r2SCAN gives a fluorine-on-oxygen substitution adjacent to a silicon vacancy (F_O–V_Si) in α-quartz silica (most stable geometry for each charge state) (remark: not checked against measurements) a transition level above valence band (0/-1) of 2.75 eV.
r²SCAN with HSE06 band edges predicts that a carbon interstitial defect (Cᵢ) in rhombohedral yttrium oxyfluoride (remark: a lower state may be missing; an unsure finite-size correction; the host's gap may be too narrow) has a transition level above valence band (+4/+2) of 2.53 eV and a transition level below conduction band (+4/+2) of 4.11 eV.